{"compound": "ZB Al₀.₇₅Sc₀.₂₅N containing 8.33% gallium (cation basis)", "system": "fully relaxed Al₃₂Sc₁₂Ga₄N₄₈ supercell, one special quasi-random structure", "method": "r²SCAN+rVV10", "effective coordination number of N": 3.9, "mean bond length of N [Å]": 1.938}
{"compound": "(Zn, Ta)-codoped GaN in the rocksalt structure (33.3% and 16.7% of cation sites, respectively)", "system": "fully relaxed Ga₂₄Zn₁₆Ta₈N₄₈ supercell, one special quasi-random structure", "method": "r²SCAN+rVV10", "effective coordination number of N": 5.6, "mean bond length of N [Å]": 2.128}
{"compound": "rock salt AlN with Zn on 8.33% of the cation sites and Hf on 8.33% of the cation sites", "system": "stress-free, one quasi-random Al40Zn4Hf4N48 cell", "method": "r²SCAN+rVV10", "effective coordination number of N": 5.8, "mean bond length of N [Å]": 2.051}
{"compound": "Ca-Sn co-doped wurtzite GaN with 8.33% Ca and 8.33% Sn on the cation sites", "system": "fully relaxed Ga₄₀Ca₄Sn₄N₄₈ supercell, one special quasi-random structure", "method": "r²SCAN+rVV10", "effective coordination number of N": 3.8, "mean bond length of N [Å]": 1.968}